As2 Co2 Mg1 [Fmmm, #69] was studied in GGA-PBEsol, where its density of states within about 0.4 eV of the Fermi level equals 0.585 states/eV per atom, its spin polarisation near the Fermi level equals -0.55 %, its shear modulus (Hill average) equals 32.27 GPa, its Young's modulus (Hill average) equals 88.93 GPa, its largest spin moment on one atom equals 0.505 μB and its Poisson's ratio (Hill average) equals 0.378.
A two-dimensional structure of Ga3 In3 Se1 Te5 [Cm, #8] (1L nanosheet) was studied in r²SCAN+D3(BJ) (remark: doubtful), where its electron affinity equals 3.60 eV.
Within PBEsol0, stannite Cu2HgSiTe4 [I-42m] is found to have a calculated widest gap near the Fermi level of 1.660 eV and a calculated gap between filled and empty levels of 1.660 eV.
In1 Li1 Nb1 Rh1 [F-43m, #216] was studied in HSE, where its calculated band gap equals 1.10 eV.
Within r²SCAN, the (010) surface of TiAg2Cu3Al4 [Cm] (4.1 Å film) is found to have a density of states within about 0.2 eV of the Fermi level of 0.547 states/eV per atom.
A neutral Zn vacancy (next to 2 Ta and 10 Zn) in TaZn7 [Fm-3m] (32-atom cell) was studied in HSE03, where its density of states within about 0.4 eV of the Fermi level equals 0.294 states/eV per atom.
O2 Pd1 Rb2 [Cmc2_1, #36] was studied in HSE, where its calculated widest gap near the Fermi level equals 3.076 eV and its calculated gap between filled and empty levels equals 3.076 eV.
Within LDA, Co1 Cu3 Ti4 [I4mm, #107] is found to have a density of states within about 0.2 eV of the Fermi level of 0.824 states/eV per atom.
Experimentally, HgS (cinnabar, P3121) has a longitudinal speed of sound of 2.4 km/s and a transverse speed of sound of 1.27 km/s. Experimentally, HgS (phase not stated) has a Debye temperature of 152 K (calorimetric, extrapolated to 0 K). Within GGA-PBEsol, mercury sulfide [Cmc2_1, #36] is found to have a shear modulus (Hill average) of 15.76 GPa, a Young's modulus (Hill average) of 43.47 GPa, a Poisson's ratio (Hill average) of 0.379, a longitudinal speed of sound in a polycrystal of 3.259 km/s, a transverse speed of sound in a polycrystal of 1.439 km/s and an elastic Debye temperature of 164.6 K.
A neutral vacant sulfur site (Va_S) (next to 1 Hf and 2 Zr) in a sheet of Hf1 S3 Se3 Zr2 (27-site supercell) was studied in LDA (remark: doubtful), where its work function equals 5.27 eV.
O12 Ta1 Ti5 [C2/m, #12] was studied in HSE (remark: doubtful: the average over energy may be far from the value at the Fermi level itself, and can even change the other way), where its density of states within about 0.4 eV of the Fermi level equals 0.372 states/eV per atom.
CaNi4Sn6 [I-42m] was studied in r²SCAN-L (remark: doubtful: it includes the strain energy of another functional's geometry), where its energy of formation equals -0.22 eV/atom.